Computed values

U2SnN2 in I4/mmm was studied in r2SCAN, where its average volume of uranium atoms by Bader partitioning equals 19.4 Å³, its average volume of tin atoms by Bader partitioning equals 34.2 Å³ and its average volume of nitrogen atoms by Bader partitioning equals 11.8 Å³.
Within r2SCAN, Li2VO2(PO4) in Pna2_1 is found to have an average volume of lithium atoms by Bader partitioning of 3.1 Å³, an average volume of vanadium atoms by Bader partitioning of 6.7 Å³, an average volume of phosphorus atoms by Bader partitioning of 2.8 Å³ and an average volume of oxygen atoms by Bader partitioning of 14.3 Å³.
Within r2SCAN, PbPaVO5 (lead protactinium vanadium oxide) in C2/c is found to have an average volume of lead atoms by Bader partitioning of 23.3 Å³, an average volume of protactinium atoms by Bader partitioning of 15.8 Å³, an average volume of vanadium atoms by Bader partitioning of 9.8 Å³ and an average volume of oxygen atoms by Bader partitioning of 16.1 Å³.
Within r2SCAN, SrLaNi4Si2 (strontium lanthanum nickel silicide) in P-6m2 is found to have an average volume of strontium atoms by Bader partitioning of 19.9 Å³, an average volume of lanthanum atoms by Bader partitioning of 22.6 Å³, an average volume of nickel atoms by Bader partitioning of 16.0 Å³ and an average volume of silicon atoms by Bader partitioning of 18.4 Å³.
Within r2SCAN+rVV10, Tl2Hg2ZrCl6 (thallium mercury zirconium chloride) in C2/m is found to have an average volume of thallium atoms by Bader partitioning of 30.1 Å³, an average volume of mercury atoms by Bader partitioning of 36.1 Å³, an average volume of zirconium atoms by Bader partitioning of 11.6 Å³ and an average volume of chlorine atoms by Bader partitioning of 29.7 Å³.
Within r2SCAN, AgGeF5 in C2/c is found to have an average volume of silver atoms by Bader partitioning of 20.3 Å³, an average volume of germanium atoms by Bader partitioning of 5.5 Å³ and an average volume of fluorine atoms by Bader partitioning of 14.6 Å³.
Within r2SCAN, Y8PtAs3Se4 in R-3m is found to have an average volume of yttrium atoms by Bader partitioning of 15.7 Å³, an average volume of platinum atoms by Bader partitioning of 35.2 Å³, an average volume of arsenic atoms by Bader partitioning of 33.2 Å³ and an average volume of selenium atoms by Bader partitioning of 32.7 Å³.
Within r2SCAN+rVV10, Sr2ZnTe3 (strontium zinc telluride) in Pnma is found to have an average volume of strontium atoms by Bader partitioning of 20.8 Å³, an average volume of zinc atoms by Bader partitioning of 16.1 Å³ and an average volume of tellurium atoms by Bader partitioning of 45.6 Å³.
Within r2SCAN, the V-Ni-Pd compound VNiPd14 in P4/mmm is found to have an average volume of vanadium atoms by Bader partitioning of 9.8 Å³, an average volume of nickel atoms by Bader partitioning of 11.1 Å³ and an average volume of palladium atoms by Bader partitioning of 15.2 Å³.
SrSeF6 in Fm-3m was studied in r2SCAN, where its average volume of strontium atoms by Bader partitioning equals 18.0 Å³, its average volume of selenium atoms by Bader partitioning equals 9.4 Å³ and its average volume of fluorine atoms by Bader partitioning equals 17.4 Å³.
Ca3Ir2Cu2Si4 in Immm was studied in r2SCAN, where its average volume of calcium atoms by Bader partitioning equals 13.3 Å³, its average volume of iridium atoms by Bader partitioning equals 22.8 Å³, its average volume of copper atoms by Bader partitioning equals 20.1 Å³ and its average volume of silicon atoms by Bader partitioning equals 18.7 Å³.
Within r2SCAN, ordered Sc5Sb1.5As1.5 in P-62m is found to have an average volume of scandium atoms by Bader partitioning of 13.8 Å³, an average volume of antimony atoms by Bader partitioning of 35.6 Å³ and an average volume of arsenic atoms by Bader partitioning of 31.2 Å³.